First-principles data

PBE run on ordered Sr3Mg0.5Cd0.5IrO6 (R32, no. 155) (remark: doubtful) finished: average DOS within approximately ±0.4 eV of the Fermi level = 0.344 states/eV per atom, electron spin polarization in an energy window around EF = -46.56 %
PBEsol run on Zr2TaAu (Ama2, no. 40) finished: V/N = 19.1 Å3/atom
LDA run on Ga2BiSb (P4mm, no. 99) finished: V/N = 25.0 Å3/atom
PBEsol run on cubic Mn3Ga (Fm-3m, no. 225) (remark: not the ground state) finished: magnetic moment per atom = 0.74 μB per atom; vs experimental value: Mn3Ga (cubic D0_3, Fm-3m): saturation moment per atom = 0.133 μB (film, 300 K, on V-buffered MgO, possible atomic disorder)
PBE run on (110) NaLaO2 surface (I41/amd, no. 141), 6.8 Å film finished: IP = 3.67 eV
PBE run on ZnAl6 (R-3m), neutral Al vacancy (site 2 of 3), 28-atom cell finished: average outward displacement of the defect's nearest neighbors = -0.034 angstrom, largest atomic shift in the host crystal = 0.075 angstrom
r2SCAN+D3(BJ)-ATM run on (110) Sc3Y2N5 surface (I4/mmm, no. 139), 9.4 Å film (remark: doubtful: it includes the strain energy of another functional's geometry) finished: surface energy per unit area = 1.26 J m-2
PBE run on (100) KMgAs surface (P4/nmm, no. 129), 4.6 Å film finished: surface energy per unit area = 0.40 J m-2
LDA run on Ni, slab cut parallel to the (0001) plane, about 12 Å thick finished: average DOS within approximately ±0.2 eV of the Fermi level = 2.004 states/eV per atom, electron spin polarization in an energy window around EF = -82.48 %, max. atomic spin moment ms = 0.692 μB
PBE0@PBE run on 10H-PbI2, atomically thin sheet, 2 layers finished: IP = 7.09 eV
PBEsol run on Zr3TaC4 (R-3m, no. 166), neutral zirconium vacancy (V_{Zr}) (site 2 of 2), 32-atom cell finished: average DOS within approximately ±0.4 eV of the Fermi level = 0.298 states/eV per atom
revPBE run on Sc2GeSiO7 (Cm, no. 8) finished: calculated band gap = 4.49 eV
SevenNet-l3i5 (machine-learned potential) run on defect chalcopyrite HgGa2S4, zinc substituting for mercury (Zn_{Hg}), 1 in 5 finished: substitutional energy = -1.27 eV
PBE run on In7P5As2 (R3m, no. 160), tin substituting for phosphorus (Sn_{P}) (site 5 of 5), 20% Sn finished: unit-cell edge length a = 4.280 angstrom, c = 75.72 angstrom, average distance from the dopant site to its 4 nearest neighbors = 2.876 angstrom, relative change in volume per atom = 4.642 %
PBE run on SrPb2Ti3O9 (P4mm, no. 99), vanadium substituting for titanium (site 1 of 3), 8.33% V finished: unit-cell edge length a = 3.849 angstrom, c = 13.71 angstrom, average distance from the dopant site to its 5 nearest neighbors = 1.906 angstrom, relative change in volume per atom = 0.307 %
r2SCAN run on TaVO5 (P21/m) finished: unit-cell edge length a = 3.917 angstrom, length of lattice vector b = 3.722 angstrom, c = 12.40 angstrom, density = 5.731 g/cm3, ⟨dNN⟩ = 1.796 angstrom, lattice angle β of the conventional cell = 90.09 degrees
MACE-MPA-0 (machine-learned potential) run on (11-20) KCaCO3F surface (P-6m2, no. 187), 7.7 Å film finished: surface energy per unit area = 0.49 J m-2
r2SCAN run on (010) MgZn2O3 surface (Imm2, no. 44), 19.6 Å film finished: surface energy per unit area = 1.17 J m-2
PBE run on wurtzite AlAs (P63mc, no. 186), tin substituting for aluminum (Sn_{Al}), 1 in 24 (remark: doubtful) finished: total magnetization of the cell = 0.000 μB, max. atomic spin moment ms = 0.000 μB
rev-vdW-DF2 run on ordered Sb2Se1.5Te1.5 (Cm, no. 8), atomically thin sheet, 1 layer finished: calculated band gap = 0.60 eV; vs experimental value: bulk Sb2Se1.5Te1.5 (alloy): optical gap = 0.09 eV (optical properties)
GFN1-xTB (tight binding) run on NbSSe, tantalum substituting for niobium (Ta_{Nb}) in a sheet, under +1% of biaxial strain in its plane, 8.33% Ta finished: average DOS within approximately ±0.4 eV of the Fermi level = 0.933 states/eV per atom
PBE run on Ta2Ga3 (P4/m, no. 83) (remark: without LO-TO splitting) finished: maximum zone-center phonon frequency (no LO-TO splitting) = 235 cm^-1
PBEsol run on SnSi5GeC5 (Pm, no. 6) (remark: doubtful: it includes the strain energy of another functional's geometry) finished: excess enthalpy over a mechanical mixture of Pm SnSi5Ge6 and Pm SnSi5C6 = 231.9 meV/atom
r2SCAN run on ordered MnSb0.75As0.25 (P-6m2, no. 187) finished: magnetic moment per atom = 1.75 μB per atom
HSE06@PBE run on 4H-SnS2 (P63mc, no. 186), atomically thin sheet, 1 layer finished: electron affinity χ = 4.94 eV; vs experimental value: SnS2 (P-3m1): electron affinity = 4.16 eV (single crystal, 300 K, slight surface contamination, possible band bending, XPS and IPES)
PBE run on (11-20) NaLaOSe surface (R3m, no. 160), 4.0 Å film finished: electron affinity χ = 2.24 eV
LDA run on (11-20) ordered CdS0.2Te0.8 surface (R3m, no. 160), 4.5 Å film finished: electron affinity χ = 3.69 eV
HSE06@PBE run on SnPt2S2Se4 (C2) finished: calculated minimum direct band gap = 1.302 eV
LDA run on Co, slab cut parallel to the (111) plane, about 10 Å thick finished: magnetic moment per atom = 1.60 μB per atom
PBEsol run on (110) SnSSe surface (I41md, no. 109), 5.3 Å film finished: electron affinity χ = 4.72 eV
PBEsol run on ordered In0.6Ga0.4P0.4As0.6 (R3m, no. 160) (remark: without LO-TO splitting) finished: maximum zone-center phonon frequency (no LO-TO splitting) = 327 cm^-1
PBEsol run on AgMgZn (Cmcm, no. 63) finished: V/N = 17.4 Å3/atom